Calculated properties

- Ba4CuO4 in R-3m: r²SCAN (remark: the magnetic order is undecided) magnetic moment per atom 0.10 μB per atom
- SrNi4Si in Cmmm: r²SCAN magnetic moment per atom 0.00 μB per atom
- InTi4O4 in C2/m: r²SCAN (remark: the magnetic order is undecided) magnetic moment per atom 0.01 μB per atom
- Rh3IrW2O12 in Cmm2: r2SCANh magnetic moment per atom 0.00 μB per atom
- Sr27Se20S6 in Immm: r2SCANh magnetic moment per atom 0.00 μB per atom
- Co2PtB in Cmcm: r²SCAN magnetic moment per atom 0.75 μB per atom
- NiTh4N4 in P4/nmm: r²SCAN magnetic moment per atom 0.00 μB per atom
- RuIrO4 in Cmmm: r2SCAN+rVV10 magnetic moment per atom 0.00 μB per atom
- Co4NiIr5 in P2/m: r²SCAN magnetic moment per atom 0.99 μB per atom
- LiAlH4 in P21/c: r2SCAN0 magnetic moment per atom 0.00 μB per atom
- NbWS5 in P-1: r2SCAN+rVV10 magnetic moment per atom 0.00 μB per atom
- Na2Cu2F7 in Imma: r2SCAN+U magnetic moment per atom 0.00 μB per atom
- ThFeAsN in P4/nmm: r²SCAN magnetic moment per atom 0.00 μB per atom
- Rb2K2ZrPo4 in P212121: r2SCAN+rVV10 magnetic moment per atom 0.00 μB per atom
- CrMoO3 in R3c: r2SCAN+U magnetic moment per atom 0.00 μB per atom
- Sc4As2S3 in C2/m: r2SCAN+rVV10 magnetic moment per atom 0.00 μB per atom